[MACE-MPA-0+D3(BJ) (machine-learned potential)] α-Bi2SeO5 [Aem2], -0.8% uniaxial strain along [001]: wavenumber of the lowest-lying optical phonon at the Brillouin zone centre (negative if imaginary) = -35.20 cm^-1
[PET-OMat-S (machine-learned potential)] MoPt2Cu [No. 47]: ΔH_f = -0.24 eV atom⁻¹
[DFT-PBEsol] Cd2HgZnTe4 [R3m]: Hill shear modulus = 15.66 GPa, E_Hill = 41.89 GPa, elastic constant C11 = 66.52 GPa, elastic constant C12 = 31.49 GPa, elastic constant C13 = 29.02 GPa
[PET-OMat-S (machine-learned potential)] MgAl2GeN4 [No. 121]: wavenumber of the lowest-lying optical phonon at the Brillouin zone centre (negative if imaginary) = 277.2 cm^-1, orientation-averaged phonon thermal conductivity at 300 K = 72.83 W/mK, phonon thermal conductivity κ_ph in the plane normal to c at 300 K = 75.10 W/mK, c-axis phonon thermal conductivity κ_ph at T = 300 K = 68.31 W/mK, κ_l,avg (300 K, no isotope scattering) = 81.98 W/mK